Ir2RhNiAl4 [No. 99], ε_biax = +0.75% in the (001) plane / SevenNet-0 (machine-learned potential) / strain energy per atom: 0.827 meV atom⁻¹ / half-trace of the in-plane stress tensor (compression negative): 1.378 GPa
rutile SnO2 [No. 136], applied [001]–[100] shear of +2.4% / DFT-PBEsol / mean nearest-neighbour distance: 2.064 Å / shortest center-to-vertex distance in the Sn coordination polyhedron: 2.064 Å / longest Sn bond length in the first coordination shell: 2.083 Å
RbAuSe [No. 63], (001) in-plane biaxial strain of +4.5%, no out-of-plane cell relaxation / DFT-PBEsol / ε_s: 9
ZrSSe [P3m1] / PET-OMat-S+D3(BJ) (machine-learned potential) / bulk modulus K: 41 GPa